First-principles data

With r2SCAN, we obtain for an H atom (neighbours Ga at 1.56 Å (which has 3 O); nearest O at 2.53 and 2.62 Å) at interstitial H (charge -1; as H on metal; nearest metals Ga at 1.6 Å, Zn at 2.4 Å, Ga at 3.0 Å, Ga at 3.2 Å and Zn at 3.3 Å) in amorphous Ga-Zn oxide (Ga:Zn = 1:1) (remark: such values missed their lab check, which had only other elements; a learned potential made the glass; usually not the lowest form at this charge) a quadrupole coupling C_Q of ²H of 0.071 MHz and a field-gradient asymmetry η of 0.07.
Calculations on an H atom (neighbours Zn at 1.71 Å (which has 3 O), Zn at 1.71 Å (3 O); nearest O at 2.83 and 2.86 Å) at an O vacancy holding two H (charge +2; as one H on metal and a hydroxyl; the missing O was bonded to 1 Ga and 3 Zn; nearest metals Zn at 1.8 Å, Zn at 1.9 Å, Zn at 2.1 Å, Ga at 2.4 Å and In at 3.4 Å) in amorphous phase of In-Ga-Zn-O with 1:2:1 cation stoichiometry with LAK on r2SCAN geometries (remark: such values missed their lab check, which had only other elements; a learned potential made the glass) yield a quadrupole coupling C_Q of ²H of 0.047 MHz and a field-gradient asymmetry η of 0.75.
Calculations on an H atom (neighbours Ga at 1.59 Å (which has 4 O); nearest O at 2.46 and 2.59 Å) at an O vacancy holding one H (charge +1; as H on metal; the missing O was bonded to 3 Ga; nearest metals Ga at 1.8 Å, Ga at 2.0 Å, Ga at 2.3 Å, Ga at 3.1 Å and Ga at 3.2 Å) in a-Ga2O3 with HSE06 on r2SCAN geometries (remark: such values missed their lab check, which had only other elements; a learned potential made the glass) yield a quadrupole coupling C_Q of ²H of 0.067 MHz and a field-gradient asymmetry η of 0.14.
With HSE06 on r2SCAN geometries, we obtain for an H atom (neighbours In at 1.79 Å (which has 5 O); nearest O at 2.59 and 2.78 Å) at interstitial H (charge -1; as H on metal; nearest metals In at 1.8 Å, Ga at 2.8 Å, In at 3.1 Å, In at 3.1 Å and Zn at 3.2 Å) in low-density amorphous InGaZnO4 (4.75 g/cm³) (remark: such values missed their lab check, which had only other elements; a learned potential made the glass; usually not the lowest form at this charge) a quadrupole coupling C_Q of ²H of 0.047 MHz and a field-gradient asymmetry η of 0.06.
With r2SCAN, we obtain for an H atom (neighbours Ga at 1.61 Å (which has 3 O), In at 2.32 Å (5 O), In at 2.34 Å (4 O); nearest O at 2.71 and 2.82 Å) at an O vacancy holding two H (charge 0; as two H on metals; the missing O was bonded to 2 In and 1 Ga; nearest metals Ga at 1.9 Å, In at 2.1 Å, In at 2.2 Å, Ga at 3.6 Å and In at 3.7 Å) in amorphous indium-gallium oxide (1:1 In:Ga) (remark: such values missed their lab check, which had only other elements; a learned potential made the glass) a quadrupole coupling C_Q of ²H of 0.071 MHz and a field-gradient asymmetry η of 0.22.
Calculations on an H atom (of a hydroxyl; nearest O at 0.966 and 2.18 Å; its O has Zn at 2.08 Å (which has 5 O), Zn at 2.15 Å (5 O), In at 2.32 Å (6 O)) at interstitial H (charge +1; as a hydroxyl; nearest metals Zn at 2.5 Å, Zn at 2.5 Å, Zn at 2.5 Å, In at 2.6 Å and Zn at 3.1 Å) in amorphous phase of In-Ga-Zn-O with 1:3:6 cation stoichiometry with HSE06 on r2SCAN geometries (remark: such values missed their lab check, which had only other elements; a learned potential made the glass) yield a quadrupole coupling C_Q of ²H of 0.306 MHz and a field-gradient asymmetry η of 0.04.
With LAK on r2SCAN geometries, we obtain for an H atom (neighbours Zn at 1.63 Å (which has 3 O), Ga at 1.78 Å (5 O); nearest O at 2.55 and 2.57 Å) at interstitial H (charge -1; as H on metal; nearest metals Zn at 1.6 Å, Ga at 1.8 Å, In at 3.0 Å, Zn at 3.5 Å and In at 3.5 Å) in amorphous In-Ga-Zn oxide (In:Ga:Zn = 2:1:2) (remark: such values missed their lab check, which had only other elements; a learned potential made the glass; usually not the lowest form at this charge; includes a lasting rearrangement of the glass) a quadrupole coupling C_Q of ²H of 0.075 MHz and a field-gradient asymmetry η of 0.22.
With LAK on r2SCAN geometries, we obtain for an H atom (neighbours Ga at 1.60 Å (which has 3 O), Zn at 1.80 Å (3 O); nearest O at 2.75 and 2.75 Å) at interstitial H (charge -1; as H on metal; nearest metals Ga at 1.6 Å, Zn at 1.8 Å, Ga at 2.9 Å, Ga at 3.2 Å and Zn at 3.2 Å) in amorphous gallium-zinc oxide (2:1 Ga:Zn) (remark: such values missed their lab check, which had only other elements; a learned potential made the glass; usually not the lowest form at this charge; includes a lasting rearrangement of the glass) a quadrupole coupling C_Q of ²H of 0.067 MHz and a field-gradient asymmetry η of 0.48.